First-principles data

PBEsol+D3(BJ) gives cubic perovskite potassium magnesium trifluoride in Pm-3m, cubic a computed band gap of 7.37 eV.
HSEsol predicts that Si2SeCTe5 in P3m1 has a computed band gap of 0.00 eV.